r2SCAN meta-GGA run on beta-NaFeO2-type LiGaSe₂ finished: mean electron effective mass = 0.30 electron masses
mBJ run on Sr₂PbSnO₆ (I4/m, tetragonal), at 6 GPa finished: mean electron effective mass = 0.34 electron masses